{"compound": "near-surface diffusion of O away from the bulk in Co/Si-terminated CoSi(100)", "system": "least tightly bound of 8 adsorbed O per cell (10.3 per nm²), returning to its most stable surface site from its most stable site up to 2.15 Å below, with the others kept on the surface", "method": "rev-vdW-DF2 + harmonic transition-state theory", "remark": "not checked against measurements; the highest saddle may be that of a move along the surface; the saddle leads to a state with another adatom moved", "log₁₀ rate constant (s⁻¹) at 200 °C": 10.8, "log₁₀ rate constant (s⁻¹) at 300 °C": 11.2, "log₁₀ rate constant (s⁻¹) at 400 °C": 11.5}
{"compound": "gas-phase conversion of Ta(CH3)3(OH)Cl to Ta(CH3)3(OH)2 via protonolysis by H2O with release of HCl", "method": "ωB97X-D3(BJ)", "reaction entropy change ΔS at 298 K and a pressure of 1 bar [J/(mol K)]": 6.8, "ZPE contribution to the enthalpy of reaction [kJ mol⁻¹]": -8.8}
{"compound": "monoclinic hafnia", "system": "Hf-site Bi, charge 0, spin 1/2, about C1 symmetry, nucleus: O with 3 Hf at 2.15 to 2.22 Å, 1 Bi at 2.26 Å and 1 O at 2.47 Å, 2.26 Å from the atom with the most spin", "method": "DD-PBE0 on HSE06 geometries", "remark": "this charge is never the stable one", "isotropic ¹⁷O hyperfine constant A_iso [MHz]": -57.1, "¹⁷O anisotropic hfi parameter (A∥ − a)/2 [MHz]": -22.3, "¹⁷O quadrupole coupling constant [MHz]": -2.30, "spin-up minus spin-down electron count in the atom's Voronoi cell [electrons]": 0.134}
{"compound": "rhombohedral perovskite LAO", "system": "Ge interstitial, lowest-energy state along the hop path", "method": "r²SCAN", "remark": "rough, as the host's stress is far from linear; a rival form or path lies close; not checked against measurements", "relaxation volume for q = +4, E_F at the VBM [Å^3]": 21.7, "relaxation volume ΔV_rel of the +4 charge state, Fermi energy at the conduction band edge [Å^3]": 17.9}
{"compound": "interstitial La in amorphous HfSiO4", "system": "in charge state +3, E_F = (E_VBM + E_CBM)/2, averaged over the most favourable site per cell", "method": "PBEsol on r2SCAN geometries", "remark": "not checked against measurements; a learned potential made the glass; the glass settled further in some cells", "solution energy relative to bulk La [eV]": -4.61, "insertion energy relative to an isolated La atom [eV]": -9.35}
{"compound": "gas-phase reaction Hf(CH3)2Cp2 + HOSiH2OSiH2OH → Hf(OSiH2OSiH2OH)(CH3)2Cp + CpH", "system": "path: direct proton transfer from the second OH; second reactant: a molecular model of a pair of neighbouring silanols; surface modeled: silica", "method": "PBE0-D3(BJ)//ωB97X-D3(BJ)", "remark": "not checked against measurements; part of the path wasn't followed, so the barrier may be higher", "relative enthalpy ΔH of the singlet TS in step 1 of 2 at 298 K (separated reactants as zero) [kJ mol⁻¹]": 38.2}
{"compound": "NiSi(010) slab with one Ir atom substituted at the Ni site 3.3 Å below its Ni/Si-terminated surface", "system": "indices refer to a cell with b < a < c", "method": "r2SCAN+rVV10 on rescaled rev-vdW-DF2 geometries", "remark": "the same calculation in rev-vdW-DF2 missed its lab check on pure metals", "E_f(Ir_Ni) vs. solid Ir and FM bulk Ni [eV]": -0.43, "ΔE_seg (this site minus the equivalent site at 5.0 Å depth) [eV]": -0.01}
{"compound": "first transition state in the aqueous cleavage of the Ga-O bond of Ga(OH)2(H2O)-OSi(OH)3 (a cluster model of a silicate of Ga) by H2O2 (keeping its O-O bond)", "system": "3 further explicit waters, etchant at 1 mol/L, a path on which the metal first binds the new group; at this point: Ga-O forms", "method": "B3LYP-D4/C-PCM", "r(Ga–O_leaving) [Å]": 1.857, "imaginary frequency (absolute value) [cm-1]": 57, "internuclear distance of the nascent Ga–O bond [Å]": 2.847, "attack angle relative to the bond to the leaving group [°]": 76}
{"compound": "non-crystalline In–Ga–Zn oxide with [In]:[Ga]:[Zn] = 2:1:3", "system": "Zn atom (bonded to 4 O; 3.61 Å from the defect) at an O vacancy (charge +2; the missing O was bonded to 2 Ga and 2 Zn; nearest metals Ga at 1.9 Å, Zn at 2.4 Å, Ga at 2.4 Å, Zn at 2.5 Å and Zn at 3.6 Å)", "method": "r²SCAN", "remark": "not checked against measurements; a learned potential made the glass; includes a lasting rearrangement of the glass; without the cell's charged background, about 0.2 eV higher per unit of positive charge; with the core hole its sign may differ", "Zn 1s binding energy shift in the initial-state approximation, relative to the Zn mean in the pristine film [eV]": 0.00, "Zn 1s binding energy shift in the initial-state approximation, relative to the same atom without the defect [eV]": -0.09}
{"compound": "α-cristobalite SiO2(101) with a single-silanol density of 4.9 nm⁻²", "system": "loss peak (mostly the O-H stretch of OH bonded to Si) in the infrared difference spectrum (after less before, reacting groups only, field normal to the surface, 20 cm-1 line width) of the step O-SiMe3* + SiH2(NEt2)2 → O-SiH2(NEt2)* + SiMe3(NEt2) (earlier: SiMe3(NMe2) binds at O-H and loses NMe2 as HNMe2), in-plane cell area of 1.6 nm²", "method": "r2SCAN+rVV10", "remark": "such values missed their lab check in r2SCAN+rVV10; the product may have lower forms", "harmonic wavenumber [cm-1]": 3783}
{"compound": "gas-phase conversion of In(CH3O)2F to In(CH3O)3 via protonolysis by CH3OH with release of HF", "method": "collision-limit rate theory on PW6B95-D3(BJ)//ωB97X-D3(BJ)", "remark": "the same calculation in ωB97M-V missed its lab check on rates; no saddle was found, and the real rate may be far lower", "log10 of an upper bound on the high-pressure-limit rate coefficient in cm³ molecule⁻¹ s⁻¹ at 100 °C": -15.9, "log10 of an upper bound on the high-pressure-limit rate coefficient in cm³ molecule⁻¹ s⁻¹ at 200 °C": -14.7, "log10 of an upper bound on the high-pressure-limit rate coefficient in cm³ molecule⁻¹ s⁻¹ at 300 °C": -14.0, "log10 of an upper bound on the high-pressure-limit rate coefficient in cm³ molecule⁻¹ s⁻¹ at 400 °C": -13.5}
{"compound": "cubic rhodium aluminide", "space_group": "Pm-3m, no. 221", "system": "vacancy-mediated Sc diffusion, substitutional on the Al site, paired with an Al vacancy, chemical potentials limited by the elemental phases or spontaneous vacancy formation, competing compounds neglected", "method": "optB86b-vdW on r2SCAN geometries", "remark": "the same calculation in r2SCAN missed its lab check; diffusion in real samples may be far faster", "activation energy of diffusion with equilibrium vacancies, Rh-rich [eV]": 2.14, "activation energy of diffusion with equilibrium vacancies, Al-rich [eV]": 3.87}
{"compound": "zircon-type hafnium silicate", "system": "B–vacancy defect pair (B_Si–Vac_O), charge +2, spin 1/2, about Cs symmetry, nucleus: Hf with 7 O at 2.08 to 2.25 Å, 2.25 Å from the atom with the most spin", "method": "HSE", "spin-up minus spin-down electron count in the atom's Voronoi cell [electrons]": -0.011, "atomic p spin population ρ_p (PAW sphere) [electrons]": -0.001, "d-orbital spin population in the atom's PAW sphere [electrons]": -0.009}
{"compound": "non-crystalline In–Ga–Zn oxide with [In]:[Ga]:[Zn] = 4:2:3", "system": "O atom (bonded to 3 In and 1 Zn; 3.97 Å from the defect) at interstitial H (charge -1; as a hydroxyl; nearest metals Zn at 2.4 Å, In at 2.7 Å, In at 2.8 Å, In at 2.8 Å and Ga at 3.4 Å)", "method": "HSE06 on r2SCAN geometries", "remark": "such values missed their lab check; a learned potential made the glass; it may ionize in a larger cell; metals trap two of the electrons, and in HSE06 such forms are almost never as stable as charge +1; includes a lasting rearrangement of the glass; the sign means little, as η is near 1", "¹⁷O quadrupole coupling constant (C_Q) [MHz]": -1.92}
{"compound": "gaseous SeCl(OiPr)", "system": "name: chloro(isopropoxo)selenium", "method": "binary-encounter-Bethe (BEB) theory on G0W0 levels//ωB97X-D3(BJ)", "remark": "this method missed its lab check", "σ_max (total electron-impact ionization) [Å²]": 17.9}
{"compound": "hexagonal zirconium", "space_group": "P63/mmc, no. 194", "system": "interstitial F diffusion", "method": "r2SCAN+rVV10 on rescaled r2SCAN geometries", "remark": "not checked against measurements", "3D migration energy barrier E_m without zero-point correction [eV]": 1.38, "energy barrier to diffusion in 3D with zero-point vibrational energy from r2SCAN [eV]": 1.38}
{"compound": "gaseous SeMe(NHtBu)", "system": "name: (tert-butylamido)(methyl)selenium", "method": "binary-encounter-Bethe (BEB) theory on Hartree-Fock orbitals with an ωB97M-V threshold", "remark": "not checked against measurements", "electron-impact ionization rate constant (Maxwellian EEDF, T_e = 2 eV) [m³/s]": 7.5e-16, "electron-impact ionization rate constant (Maxwellian EEDF, T_e = 3 eV) [m³/s]": 4.9e-15, "electron-impact ionization rate constant (Maxwellian EEDF, T_e = 5 eV) [m³/s]": 2.8e-14, "electron-impact ionization rate constant (Maxwellian EEDF, T_e = 10 eV) [m³/s]": 1.4e-13}
{"compound": "rocksalt BaO with 1 Ba replaced by Mg in a supercell of 16 formula units", "system": "space group R3m, zero stress, pseudocubic axes with a ≤ b ≤ c", "method": "GGA-PBEsol", "remark": "not checked against measurements; the cell is polar, so this may be a frozen ferroelectric's response; includes local shifts around the defects", "polarization P from ionic displacements and formal charges [μC/cm2]": 12.5}
{"compound": "the gas-phase protolysis Nb((CH3)3CN)(N(CH3)2)3 + N2H4 → Nb((CH3)3CN)(N(CH3)2)2(NH2NH) + HN(CH3)2", "method": "transition-state theory with Eckart tunneling on ωB97M-V//ωB97X-D3(BJ)", "remark": "this method missed its lab check on rates", "decadic logarithm of the fraction of reactive collisions in the infinite-pressure limit at 100 °C": -7.7, "decadic logarithm of the fraction of reactive collisions in the infinite-pressure limit at 200 °C": -7.4, "decadic logarithm of the fraction of reactive collisions in the infinite-pressure limit at 300 °C": -7.2, "decadic logarithm of the fraction of reactive collisions in the infinite-pressure limit at 400 °C": -7.0}
{"compound": "a bilayer of WSSe (S-W-Se from the bottom) on WSSe (Se-W-S from the bottom) in AbA BcB stacking", "system": "at +4% biaxial strain, sites lettered from the bottom, anions in capitals", "method": "rev-vdW-DF2", "remark": "not checked against measurements; sensitive to the choice of valence shells", "spacing of the atomic planes bounding the van der Waals gap [Å]": 2.957}
{"compound": "W(CH3)6(g) + 6 H2O(g) → W(s) + 6 CO(g) + 15 H2(g)", "method": "RPBE//rev-vdW-DF2", "remark": "this method missed its lab check, putting depositions too far uphill", "ΔE_rxn (electronic) [eV]": 8.50, "reaction free energy ΔG(T = 200 °C, p_i = 1 bar for each gas) [eV]": -2.69, "reaction free energy ΔG(T = 300 °C, p_i = 1 bar for each gas) [eV]": -4.42, "reaction free energy ΔG(T = 400 °C, p_i = 1 bar for each gas) [eV]": -6.17}
{"compound": "B-niobium(V) oxide", "space_group": "C2/c, no. 15", "system": "Nb-site Er, Δμ_i = 0 for all elements, relative to the elemental phases", "method": "r2SCAN with HSE06 band edges", "remark": "the guest's 4f shell is frozen; not checked against measurements", "E_form (E_F at midgap) [eV]": 1.09, "q minimizing the formation energy E_f(q) at E_F = E_g/2 above the VBM [e]": -2}
{"compound": "HfO2/SiO2 gate stack on Si0.75Ge0.25(001) biaxially strained to Si", "system": "Si atom (bonded to 3 Si at 2.35 to 2.39 Å; 2.1 Å from the defect's centre; 3.0 Å into the Si0.75Ge0.25 from the Si0.75Ge0.25/SiO2 interface at the channel's upper face) at a Si vacancy (charge -2; 1.7 Å into the Si0.75Ge0.25 from the Si0.75Ge0.25/SiO2 interface at the channel's upper face) in a stack", "method": "HSE06 ΔSCF", "remark": "atoms' shifts narrowly missed their lab check; one small model of the interface; the alloy is an ordered stand-in; atoms move off their sites; the frozen core made Si's shifts 12% too large in test molecules", "Si 2p BE shift vs. the same atom without the defect [eV]": -1.64}
{"compound": "non-crystalline In–Ga–Zn oxide with [In]:[Ga]:[Zn] = 3:2:1", "system": "O atom (bonded to 2 Ga and 1 Zn; 3.63 Å from the defect) at interstitial H (charge -1; as a hydroxyl; nearest metals Zn at 2.4 Å, Ga at 2.4 Å, Ga at 2.5 Å, Ga at 2.7 Å and In at 2.9 Å)", "method": "r²SCAN", "remark": "such values missed their lab check; a learned potential made the glass; metals trap two of the electrons, and in HSE06 such forms are almost never as stable as charge +1; includes a lasting rearrangement of the glass", "¹⁷O quadrupole coupling constant (C_Q) [MHz]": 5.13, "quadrupolar asymmetry parameter η_Q": 0.44}
{"compound": "reaction HfCp2Cl* → HfCpCl* + (Cp)* on Si-terminated HfSi(210) (axes b < c < a)", "method": "rev-vdW-DF2", "remark": "this method puts whole depositions too far uphill", "surface reaction energy ΔE, each adsorbate in its own cell [eV]": -0.48}
{"compound": "rutile titanium dioxide", "space_group": "P42/mnm, no. 136", "system": "Ti-site Tc, charge +2, spin 1/2, about C2 symmetry, nucleus: O with 3 Ti at 1.90 to 2.04 Å, 3.57 Å from the atom with the most spin, mean of 2 alike", "method": "DD-PBE0 on HSE06 geometries", "remark": "the sign means little, as η is near 1", "¹⁷O quadrupole coupling constant [MHz]": -1.47}
{"compound": "clean monoclinic ZrO2(-111) slab", "system": "Cl atom (bonded to 2 Zr of the surface) of reacted GeCl4 (split into Cl3Ge (on O and Zr) and Cl (on Zr)), 0.75 nm⁻² coverage", "method": "r2SCAN+rVV10", "remark": "other products may be lower", "distance from Cl to the nearest surface Zr atom [Å]": 2.63, "distance from Cl to the farthest surface Zr atom bonded to it [Å]": 2.99, "z coordinate relative to the highest non-hydrogen atom of the slab without adsorbate [Å]": 0.9}
{"compound": "ordered Hf0.5Zr0.5O2", "space_group": "Pc, no. 7", "system": "F–La defect pair (F_O–La_Hf), ordered alloy, ground-state structure in each charge state", "method": "HSE", "remark": "not checked against measurements", "ΔE_f (q = 0) at a hydrostatic volume change ΔV/V_0 = -1.5% [meV]": 280, "ΔE_f (q = 0) at a hydrostatic volume change ΔV/V_0 = +1.5% [meV]": -274, "change in defect formation energy at -2% biaxial strain in the (001) plane for charge state 0 [meV]": 506, "change in defect formation energy at +2% biaxial strain in the (001) plane for charge state 0 [meV]": -477, "change in defect formation energy at -1% strain under uniaxial stress along [100], charge state 0 [meV]": 68, "change in defect formation energy at +1% strain under uniaxial stress along [100], charge state 0 [meV]": -66}
{"compound": "the reaction HCHO* → CH2* + O* on Ir(111) precovered with 1.9 (EtCp) per nm²", "system": "1.61 nm² cell", "method": "RPBE//rev-vdW-DF2", "remark": "an adsorbed state may be short-lived", "reverse activation barrier from the separately adsorbed products [eV]": 1.42}
{"compound": "breaking of the In-O bond in a cluster model of In2O3, InF2(H2O)-OIn(OH)2(H2O), on reaction with HCl in the aqueous phase", "system": "1 M pre-complexed etchant, +3 explicit H2O, new metal-ligand bond forms first", "method": "ωB97M-V/C-PCM//B3LYP-D4", "remark": "this method missed its lab check; the change with temperature is unreliable; the metal has fewer neighbors than in many solids, so may react far more easily than its film; the metal may hold too few waters; ωB97M-V's barriers on metals are below measured ones; forms with a further bridge, which can be much lower, were left out", "common logarithm of the transition-state theory (TST) rate per bond per second with 1 molar pre-associated etchant at 80 °C": 6.5}
{"compound": "triclinic ordered GeSe0.25S0.75", "space_group": "P-1, no. 2", "system": "Ge-site Cr, ordered alloy, site 2i, nearest neighbors S ×2 and Se ×1, mean distance 2.48 Å, μ set to pure-element values", "method": "HSE", "remark": "a hybrid suits this metal reservoir poorly; not checked against measurements", "E_form (E_F at midgap) [eV]": -0.92, "q minimizing the formation energy E_f(q) at E_F = E_g/2 above the VBM [e]": 0.00, "energy of formation for net charge +1 with the electron chemical potential at the VBM [eV]": -0.96, "energy of formation for net charge 0 with the electron chemical potential at the VBM [eV]": -0.92, "energy of formation for net charge -1 with the electron chemical potential at the VBM [eV]": 0.54, "energy of formation for net charge -2 with the electron chemical potential at the VBM [eV]": 2.04}
{"compound": "non-crystalline In–Ga–Zn oxide with [In]:[Ga]:[Zn] = 5:1:6", "system": "O atom (of those within 4 Å) whose 1s level changes most at an O vacancy (charge +2)", "method": "LAK with a full core hole on r2SCAN geometries", "remark": "such values missed their lab check; a learned potential made the glass; some sites aren't minima in HSE06; some sites include a lasting rearrangement of the glass", "edge-onset shift ΔE in the O K-edge absorption spectrum versus the same atom in the defect-free host, highest of 28 sites [eV]": 0.32, "1σ width of the distribution of O K-edge absorption onset shifts over 28 sites [eV]": 0.39, "ΔE_onset at the O K absorption edge (same atom, with defect minus without), mean over the 3 sites with 2 In + 1 Zn coordination [eV]": -0.54, "site-matched ΔE_0 of the O K edge onset relative to the pristine host, averaged over 3 sites bonded to 4 In [eV]": -0.70, "averaged shift in the absorption threshold energy of the O K edge relative to the same atom without the defect, 5 sites bonded to 1 In, 1 Ga and 2 Zn [eV]": -0.57, "ΔE_onset at the O K absorption edge (same atom, with defect minus without), mean over the 5 sites with 1 In + 3 Zn coordination [eV]": -0.25}